{"formula": "K₂SrVB₅O₁₂", "sg": "P2₁", "xc": "r2SCAN", "electrons per atom (filled shells, K 3p)": 6.0, "band centre from the valence band top (filled shells, K 3p) [eV]": -11.07, "electrons per atom (filled shells, V 3d)": 3.0, "band centre from the valence band top (filled shells, V 3d) [eV]": -2.46, "electrons per atom (filled shells, B 2p)": 1.1, "band centre from the valence band top (filled shells, B 2p) [eV]": -5.11}
{"formula": "Y6NiPt", "sg": "Pmc21", "xc": "r2SCAN", "electrons per atom (filled shells, Y 4d)": 2.0, "band centre from the Fermi level (filled shells, Y 4d) [eV]": -1.37, "electrons per atom (filled shells, Ni 3d)": 8.9, "band centre from the Fermi level (filled shells, Ni 3d) [eV]": -2.01, "electrons per atom (filled shells, Pt 5d)": 8.9, "band centre from the Fermi level (filled shells, Pt 5d) [eV]": -3.81}
{"formula": "barium yttrium oxide", "sg": "Cmcm", "xc": "r2SCAN", "electrons per atom (filled shells, Ba 5p)": 5.9, "band centre from the valence band top (filled shells, Ba 5p) [eV]": -10.35, "electrons per atom (filled shells, Y 4d)": 1.2, "band centre from the valence band top (filled shells, Y 4d) [eV]": -1.83, "electrons per atom (filled shells, O 2p)": 5.1, "band centre from the valence band top (filled shells, O 2p) [eV]": -1.28}
{"formula": "BaSr₂In₄", "sg": "Immm", "xc": "r2SCAN", "electrons per atom (filled shells, Ba 5p)": 6.0, "band centre from the Fermi level (filled shells, Ba 5p) [eV]": -13.82, "electrons per atom (filled shells, In 5s)": 1.4, "band centre from the Fermi level (filled shells, In 5s) [eV]": -5.37, "electrons per atom (filled shells, In 5p)": 2.6, "band centre from the Fermi level (filled shells, In 5p) [eV]": -1.64}
{"formula": "C6H12CaO12S2", "sg": "P-1", "xc": "r2SCAN+rVV10", "electrons per atom (filled shells, H 1s)": 0.4, "band centre from the valence band top (filled shells, H 1s) [eV]": -7.17, "electrons per atom (filled shells, C 2p)": 2.8, "band centre from the valence band top (filled shells, C 2p) [eV]": -5.01, "electrons per atom (filled shells, O 2p)": 4.9, "band centre from the valence band top (filled shells, O 2p) [eV]": -4.07}
{"formula": "Ba3ZnGe3", "sg": "C2/m", "xc": "r2SCAN", "electrons per atom (filled shells, Ba 5p)": 6.0, "band centre from the Fermi level (filled shells, Ba 5p) [eV]": -14.17, "electrons per atom (filled shells, Zn 3d)": 10, "band centre from the Fermi level (filled shells, Zn 3d) [eV]": -7.62, "electrons per atom (filled shells, Ge 4s)": 1.7, "band centre from the Fermi level (filled shells, Ge 4s) [eV]": -8.22}
{"formula": "LaPdZn4", "sg": "Pmma", "xc": "r2SCAN", "electrons per atom (filled shells, La 5d)": 2.8, "band centre from the Fermi level (filled shells, La 5d) [eV]": -2.04, "electrons per atom (filled shells, La 4f)": 0.2, "band centre from the Fermi level (filled shells, La 4f) [eV]": -1.57, "electrons per atom (filled shells, Pd 4d)": 9.5, "band centre from the Fermi level (filled shells, Pd 4d) [eV]": -3.71}
{"formula": "cubic perovskite rubidium trichloromanganate", "xc": "r2SCAN+U", "electrons per atom (filled shells, Rb 4p)": 6.0, "band centre from the valence band top (filled shells, Rb 4p) [eV]": -8.91, "electrons per atom (filled shells, Mn 3d)": 5.2, "band centre from the valence band top (filled shells, Mn 3d) [eV]": -2.39, "electrons per atom (filled shells, Cl 3p)": 5.7, "band centre from the valence band top (filled shells, Cl 3p) [eV]": -1.68}
{"formula": "Sc₅NiGa₂", "sg": "Pbam", "xc": "r2SCAN", "electrons per atom (filled shells, Sc 3d)": 1.8, "band centre from the Fermi level (filled shells, Sc 3d) [eV]": -1.55, "electrons per atom (filled shells, Ni 3d)": 8.9, "band centre from the Fermi level (filled shells, Ni 3d) [eV]": -2.33, "electrons per atom (filled shells, Ga 4s)": 1.3, "band centre from the Fermi level (filled shells, Ga 4s) [eV]": -6.40}
{"formula": "Y₂Cu₃AuAl₄", "sg": "P4̄m2", "xc": "r2SCAN", "electrons per atom (filled shells, Al 3p)": 2.5, "band centre from the Fermi level (filled shells, Al 3p) [eV]": -2.89}
{"formula": "RbK2TaTe4", "sg": "I-42m", "xc": "r2SCAN+rVV10", "electrons per atom (filled shells, Te 5s)": 1.8, "band centre from the valence band top (filled shells, Te 5s) [eV]": -9.99, "electrons per atom (filled shells, Te 5p)": 4.7, "band centre from the valence band top (filled shells, Te 5p) [eV]": -1.50}
{"formula": "NiZrTeO₆", "sg": "P3̄1c", "xc": "r2SCAN+U", "electrons per atom (filled shells, Ni 3d)": 8.2, "band centre from the valence band top (filled shells, Ni 3d) [eV]": -2.71, "electrons per atom (filled shells, Zr 4d)": 1.7, "band centre from the valence band top (filled shells, Zr 4d) [eV]": -3.30, "electrons per atom (filled shells, Te 5s)": 0.7, "band centre from the valence band top (filled shells, Te 5s) [eV]": -9.39}
{"formula": "Bi2ZnO6", "sg": "P42/mnm", "xc": "r2SCAN", "electrons per atom (filled shells, Bi 6s)": 1.0, "band centre from the Fermi level (filled shells, Bi 6s) [eV]": -8.94, "electrons per atom (filled shells, Bi 6p)": 1.1, "band centre from the Fermi level (filled shells, Bi 6p) [eV]": -4.03, "electrons per atom (filled shells, Zn 3d)": 9.9, "band centre from the Fermi level (filled shells, Zn 3d) [eV]": -3.89}
{"formula": "BaTm₂Te₄", "sg": "Pnma", "xc": "r2SCAN+rVV10", "electrons per atom (filled shells, Ba 5p)": 6.0, "band centre from the valence band top (filled shells, Ba 5p) [eV]": -13.35, "electrons per atom (filled shells, Tm 5d)": 1.9, "electrons per atom (filled shells, Te 5s)": 1.7, "band centre from the valence band top (filled shells, Te 5s) [eV]": -10.48, "electrons per atom (filled shells, Te 5p)": 4.8}
{"formula": "Fe₇Ga₃", "sg": "C2/m", "xc": "r2SCAN", "electrons per atom (filled shells, Fe 3d)": 6.8, "band centre from the Fermi level (filled shells, Fe 3d) [eV]": -2.73, "electrons per atom (filled shells, Ga 4s)": 1.2, "band centre from the Fermi level (filled shells, Ga 4s) [eV]": -7.53, "electrons per atom (filled shells, Ga 4p)": 2.7, "band centre from the Fermi level (filled shells, Ga 4p) [eV]": -4.08}
{"formula": "MnCr₂Te₄", "sg": "Fd3̄m", "xc": "r2SCAN+rVV10", "electrons per atom (filled shells, Mn 3d)": 5.4, "band centre from the Fermi level (filled shells, Mn 3d) [eV]": -4.09, "electrons per atom (filled shells, Cr 3d)": 4.8, "band centre from the Fermi level (filled shells, Cr 3d) [eV]": -2.72, "electrons per atom (filled shells, Te 5s)": 1.8, "band centre from the Fermi level (filled shells, Te 5s) [eV]": -11.67}